DFT results

Calculations on a neutral silver-on-cobalt antisite defect (AgCo) (next to 3 Ag, 8 Co and 1 Cu) in monoclinic Ag1 Co6 Cu1 (#12) (vs. pure elements, 32 atoms/cell) with r2SCAN (remark: doubtful: it includes the strain energy of another functional's geometry) yield a formation energy E_f of 1.0 eV.
With PET-OMat-S (machine-learned potential), we obtain for a neutral gallium vacancy defect (VGa) in rhombohedral perovskite LaGaO3 (vs. pure elements, 30 atoms/cell) a formation energy E_f of 8.2 eV.
With PBEsol, we obtain for a neutral rhodium-on-germanium antisite defect (RhGe) in monoclinic Al4 Ge2 Mg2 Rh1 (#12) (vs. pure elements, 36 atoms/cell) (remark: doubtful) a formation energy E_f of -1.4 eV.
With PET-OMat-S (machine-learned potential), we obtain for a neutral nickel-on-palladium antisite defect (NiPd) in monoclinic Fe1 Mn1 Ni1 Pd1 (#8) (vs. pure elements, 32 atoms/cell) a formation energy E_f of 0.1 eV.
With r2SCAN, we obtain for a neutral chromium-on-cobalt antisite defect (CrCo) in orthorhombic Co1 Cr1 Mg1 S4 (#74) (vs. pure elements, 28 atoms/cell) (remark: doubtful: it includes the strain energy of another functional's geometry) a formation energy E_f of -1.6 eV.
Calculations on a neutral platinum vacancy defect (VPt) in tetragonal Pt2 Sr1 Zr2 (#139) (vs. pure elements, 25 atoms/cell) with HSE06 (remark: doubtful: it includes the strain energy of another functional's geometry) yield a formation energy E_f of 5.0 eV.
With HSE06, we obtain for a neutral copper vacancy defect (VCu) (next to 2 Au, 3 Cu and 5 Sn) in triclinic Au1 Cu5 Sn4 (#1) (vs. pure elements, 30 atoms/cell) (remark: doubtful: it includes the strain energy of another functional's geometry) a formation energy E_f of -0.3 eV.
With PET-OMat-S (machine-learned potential), we obtain for a neutral carbon vacancy defect (VC) (next to 6 Ti) in rhombohedral C3 Ti2 W2 (#160) (vs. pure elements, 28 atoms/cell) a formation energy E_f of 1.9 eV.
Calculations on a neutral manganese-on-tantalum antisite defect (MnTa) in rhombohedral Mg4 Mn1 N8 Ta3 (#166) (vs. pure elements, 32 atoms/cell) with HSE06 (remark: doubtful: it includes the strain energy of another functional's geometry) yield a formation energy E_f of 2.6 eV.
Calculations on neutral interstitial iodine (I_i) in trigonal Al1 I1 O6 Ra1 (#149) (vs. pure elements, 27 atoms/cell) with HSE06 (remark: doubtful: it includes the strain energy of another functional's geometry) yield a formation energy E_f of 4.2 eV.
With r2SCAN, we obtain for a neutral Ba interstitial in K2BaTa3O9 (P-3m1) (30-atom cell, from the pure elements) (remark: doubtful) a formation energy E_f of 4.9 eV.
Calculations on a neutral Pd vacancy (site 1 of 3) in PdNi2Se2 (C2/m) (40-atom cell, from the pure elements) with PBEsol yield a formation energy E_f of 0.7 eV.
With r2SCAN, we obtain for a neutral indium-on-potassium antisite defect (InK) (site 1 of 2) in tetragonal Br5 In2 K3 (#139) (vs. pure elements, 30 atoms/cell) a formation energy E_f of 2.6 eV.
With rev-vdW-DF2, we obtain for a neutral Ti-on-Cr antisite in Ti2Cr2C3N (R-3m) (32-atom cell, from the pure elements) (remark: doubtful: it includes the strain energy of another functional's geometry) a formation energy E_f of -2.0 eV.
With LDA, we obtain for a neutral strontium vacancy defect (VSr) (9-fold site) in tetragonal As1 Sr2 (#139) (supercell size: 30 atoms, chemical potential limit: As-rich) (remark: doubtful: it includes the strain energy of another functional's geometry) a formation energy E_f of 0.2 eV.
Calculations on a neutral nitrogen vacancy defect (VN) (next to 4 Hf and 2 Y) in tetragonal Hf1 N3 Y2 (#139) (vs. pure elements, 30 atoms/cell) with r2SCAN yield a formation energy E_f of 3.9 eV.
With HSE06, we obtain for a neutral lanthanum-on-osmium antisite defect (LaOs) in orthorhombic B2 La1 Os2 (#70) (vs. pure elements, 30 atoms/cell) (remark: doubtful: it includes the strain energy of another functional's geometry) a formation energy E_f of 1.7 eV.
With PET-MAD-S 1.6+D3(BJ) (machine-learned potential), we obtain for a neutral Zn-on-S antisite in Cd3ZnSTe3 (Amm2) (32-atom cell, from the pure elements) a formation energy E_f of 3.5 eV.
Calculations on a neutral zirconium vacancy defect (VZr) in triclinic C3 Hf2 Zr2 (#2) (vs. pure elements, 28 atoms/cell) with HSE06 (remark: doubtful: it includes the strain energy of another functional's geometry) yield a formation energy E_f of 6.0 eV.
Calculations on a neutral oxygen vacancy defect (VO) in cubic Li3 Nb4 O12 Sr1 (#204) (vs. pure elements, 40 atoms/cell) with PBEsol yield a formation energy E_f of 6.2 eV.
With r2SCAN+rVV10, we obtain for neutral interstitial yttrium (Y_i) in monoclinic C1 Fe2 Ge2 Sc1 Y1 (#8) (vs. pure elements, 28 atoms/cell) a formation energy E_f of 4.3 eV.
Calculations on a neutral sodium-on-iron antisite defect (NaFe) in trigonal Ac1 Fe1 H6 Na1 (#156) (vs. pure elements, 54 atoms/cell) with r2SCAN yield a formation energy E_f of 1.4 eV.
Calculations on a neutral nitrogen-on-carbon antisite defect (NC) in rhombohedral C3 N1 Y8 (#166) (vs. pure elements, 24 atoms/cell) with r2SCAN yield a formation energy E_f of -2.3 eV.
Calculations on a neutral Zn-on-Mg antisite in MgZn5S5Te (P3m1) (48-atom cell, from the pure elements) with MACE-MPA-0 (machine-learned potential) yield a formation energy E_f of 1.1 eV.
With rMS-RPBEl, we obtain for a neutral gold vacancy defect (VAu) in tetragonal Au1 Ti2 (#139) (supercell size: 27 atoms, chemical potential limit: Ti-rich) (remark: doubtful: it includes the strain energy of another functional's geometry) a formation energy E_f of 0.9 eV.
With r2SCAN-L, we obtain for a neutral nitrogen interstitial (N_i) in hexagonal In3 Ti5 (#193) (supercell size: 32 atoms, chemical potential limit: In-rich) (remark: doubtful: it includes the strain energy of another functional's geometry) a formation energy E_f of -4.2 eV.
Calculations on a neutral aluminum vacancy defect (VAl) in rhombohedral Al1 C2 K1 O6 (#148) (vs. pure elements, 40 atoms/cell) with LDA (remark: doubtful: it includes the strain energy of another functional's geometry) yield a formation energy E_f of 12.7 eV.
With BLYP, we obtain for a neutral O vacancy (next to 1 Mn and 1 Ti) in Ba3Ti2MnO9 (P-3m1) (30-atom cell, from the pure elements) (remark: doubtful: it includes the strain energy of another functional's geometry) a formation energy E_f of 3.6 eV.
With r2SCAN+rVV10, we obtain for a neutral In vacancy (site 1 of 2) in FeRh4ZnIn2 (P4/mmm) (32-atom cell, from the pure elements) (remark: doubtful: it includes the strain energy of another functional's geometry) a formation energy E_f of 3.5 eV.
Calculations on a neutral ruthenium vacancy defect (VRu) (14-fold site) in tetragonal Nb1 Ru3 Si2 (#123) (vs. pure elements, 24 atoms/cell) with PBEsol yield a formation energy E_f of 2.1 eV.
With HSE06, we obtain for a neutral rhodium vacancy defect (VRh) in tetragonal Ba1 In2 Pt1 Rh1 (#129) (vs. pure elements, 30 atoms/cell) (remark: doubtful: it includes the strain energy of another functional's geometry) a formation energy E_f of 1.0 eV.
With PBEsol+D3(BJ), we obtain for a neutral F interstitial in In2Ga2PAs3 (Pm) (32-atom cell, from the pure elements) (remark: doubtful: it includes the strain energy of another functional's geometry) a formation energy E_f of -2.2 eV.